First-principles data

r2SCAN gives BaZnGa (Pmma) a density of 5.25 g/cm³, a cohesive energy of 2.49 eV/atom and a states at Fermi level of 0.71 per eV per atom.
r2SCAN gives Hf2V3Ga (P63/mmc) (no spin) an energy of formation of -0.21 eV per atom.
r2SCAN gives NaPdSe (Pbam) a net moment of 0.00 μB per atom.
r2SCAN+rVV10 gives Co7O12 (R-3) a calculated band gap of 0.00 eV.